Computed values

r²SCAN+rVV10 gives the reaction Si-C + NH3 → Si-NH2 + H-C of one molecule with one Si-C bond in amorphous SiBCN with 8% H (modelled as Si28B24N54C8H10) (at one 1.88 Å bond picked as typical, with the attacked Si bonded to 3 N and 1 C, and the leaving C to 1 B and 3 Si at angles of 77°, 99° and 115° to the bond, in the product) (remark: the glass is a bond-switching model) an interatomic distance from the attacked Si center to the leaving-group C of 3.26 Å, a Si···N separation of the attacked centre and the guest molecule's N of 1.70 Å, a distance between the N of the molecule and the transferred H of 3.98 Å and a distance between the leaving C and the transferred H of 1.10 Å.